In experiments on SnSe2 (CdI2 type, P-3m1), the band gap is 1.03 eV (single crystal, 77 K, indirect, forbidden transitions, phonon energy ignored, optical absorption edge). When 18R-SnSe2 (R-3m) is calculated with hybrid DFT (HSE06), the computed band gap is 1.28 eV.
We ran an optimally tuned hybrid with spin-orbit coupling on AsS$_{2}$ (P2$_{1}$, No. 4) and found that its computed band gap is 2.28 eV.
We ran r2SCAN0 on AlO$_{6}$Y$_{3}$ (Cmc2$_{1}$, No. 36) and found that its computed band gap is 7.25 eV.
When O$_{5}$Y$_{2}$Zr (Pnma, No. 62) is calculated with DFT (r2SCAN), the computed band gap is 4.54 eV.
We ran hybrid DFT (HSE06) on Ba$_{4}$O$_{9}$Ta$_{2}$ (P321, No. 150) and found that its computed band gap is 5.70 eV.
When In$_{4}$LaNi (Cmcm, No. 63) is calculated with r2SCAN+rVV10, the computed band gap is 0.00 eV.
When Co$_{4}$GeNb$_{9}$ (I4/mcm, No. 140) is calculated with DFT (r2SCAN), the computed band gap is 0.00 eV.
When P4S3 (Pnma) is calculated with hybrid DFT (HSE06), the computed band gap is 3.07 eV.